Crystal & Theory & Remark & Result \\
\hline
amorphous germanium-silicon-antimony-tellurium (6 at.% Ge, 36 at.% Si, 6 at.% Sb and 52 at.% Te) & r2SCAN with HSE06's shift & a learned potential made the glass; this method failed a lab check: Tauc gap, between like materials & calculated optical gap E_opt from Tauc extrapolation 0.935 eV \\
amorphous In64Si30Mg6 oxide & r2SCAN with HSE06's shift & a learned potential made the glass & index of refraction (n) for 633 nm light 1.869 \\
amorphous Hf₂₁.₃Si₃.₃Zr₃Te₅.₇O₆₆.₇ & r²SCAN & a learned potential made the glass & dielectric constant κ (static) 16.6 \\
amorphous Si₂₁K₉.₅B₉.₁O₆₀.₄ & r2SCAN+rVV10 & a learned potential made the glass & average bond distance 2.036 Å; energy of formation ΔE_f -2.76 eV/atom \\